Calculated properties

We ran DFT-r2SCAN on the Ag-Al compound Ag<sub>4</sub>Al<sub>7</sub> (No. 8) and found that its colour CIELAB (L*) is 90, its colour CIELAB (a*) is 1, its colour CIELAB (b*) is 0.00 and its colour CIELAB (C*) is 1.
When lanthanum nickel telluride (La<sub>2</sub>NiTe) (No. 166) is calculated with r2SCAN+rVV10, the colour CIELAB (L*) is 69, the colour CIELAB (a*) is -3, the colour CIELAB (b*) is -5 and the colour CIELAB (C*) is 6.
We ran DFT-r2SCAN on the Zn-In compound ZnIn<sub>5</sub> (No. 187) and found that its colour CIELAB (L*) is 97, its colour CIELAB (a*) is 0.00, its colour CIELAB (b*) is 0.00 and its colour CIELAB (C*) is 0.00.
When Ca2CoAgN (P4/mmm) is calculated with DFT-r2SCAN, the colour CIELAB (L*) is 72, the colour CIELAB (a*) is 2, the colour CIELAB (b*) is 0.00 and the colour CIELAB (C*) is 2.
When Sr2AgGe2 (C2/m) is calculated with DFT-r2SCAN, the colour CIELAB (L*) is 70, the colour CIELAB (a*) is -2, the colour CIELAB (b*) is -4 and the colour CIELAB (C*) is 4.
When ThAgSn (P63/mmc) is calculated with DFT-r2SCAN, the colour CIELAB (L*) is 77, the colour CIELAB (a*) is 3, the colour CIELAB (b*) is -1 and the colour CIELAB (C*) is 3.
We ran DFT-r2SCAN on Sc2HfGa (P4/mmm) and found that its colour CIELAB (L*) is 76, its colour CIELAB (a*) is 2, its colour CIELAB (b*) is 4 and its colour CIELAB (C*) is 4.
When the Ti-Ni-Cu compound Ti<sub>2</sub>NiCu<sub>3</sub> (No. 70) is calculated with DFT-r2SCAN, the colour CIELAB (L*) is 78, the colour CIELAB (a*) is -1, the colour CIELAB (b*) is -2 and the colour CIELAB (C*) is 3.
We ran DFT-r2SCAN on W3MnB4 (Pmm2) and found that its colour CIELAB (L*) is 79, its colour CIELAB (a*) is 0.00, its colour CIELAB (b*) is 2 and its colour CIELAB (C*) is 2.
When nickel palladium sulfide (NiPdS<sub>4</sub>) (No. 15) is calculated with r2SCAN+rVV10, the colour CIELAB (L*) is 63, the colour CIELAB (a*) is 3, the colour CIELAB (b*) is -5 and the colour CIELAB (C*) is 6.
We ran DFT-r2SCAN on the Sr-Ca-Mg compound SrCa<sub>5</sub>Mg<sub>6</sub> (No. 65) and found that its colour CIELAB (L*) is 81, its colour CIELAB (a*) is -2, its colour CIELAB (b*) is -1 and its colour CIELAB (C*) is 2.
We ran DFT-r2SCAN on the Sc-Cu-Ga compound Sc<sub>3</sub>Cu<sub>9</sub>Ga<sub>2</sub> (No. 71) and found that its colour CIELAB (L*) is 82, its colour CIELAB (a*) is 3, its colour CIELAB (b*) is 12 and its colour CIELAB (C*) is 13.